Simulation summary

Formula	Symmetry	Method	net spin moment [Bohr magnetons per atom]
Sr3Cu11	Immm	r2SCAN+rVV10	0.0